Computed values

DFT (r2SCAN) gives a Ge vacancy near the interface of HfO2/SiO2 on Si0.75Ge0.25(001) pseudomorphically strained to Si (4.5 Å into the Si0.75Ge0.25 from interface 4, the lower (001) face of Si0.75Ge0.25 against SiO2, at a site bonded to 1 Ge + 3 Si) (remark: one site in one model; shallow levels aren't counted; a nearby site is lower; a lower state of another sort isn't counted) a stable charge with the Fermi level at the VBM of Si0.75Ge0.25 of 0.00 e and a stable charge with the Fermi level at the CBM of Si0.75Ge0.25 of -2 e.

hybrid DFT (HSE06) predicts that an O-vacancy–F complex near the SiO2/Si0.75Ge0.25(110) interface (Si0.75Ge0.25 strained to Si) (0.3 Å into the amorphous SiO2 from interface 1) (remark: one site in one model; shallow levels aren't counted) has a stable charge with the Fermi level at the VBM of Si0.75Ge0.25 of 1 e and a stable charge with the Fermi level at the CBM of Si0.75Ge0.25 of -1 e.

hybrid DFT (HSE06) gives N on Si's site near the interface of pseudomorphic Si0.75Ge0.25 on Si(001) (3.1 Å into the Si0.75Ge0.25 from interface 1, at a site bonded to 4 Si) (remark: one site in one model; shallow levels aren't counted) a stable charge with the Fermi level at the VBM of Si0.75Ge0.25 of 1 e and a stable charge with the Fermi level at the CBM of Si0.75Ge0.25 of -1 e.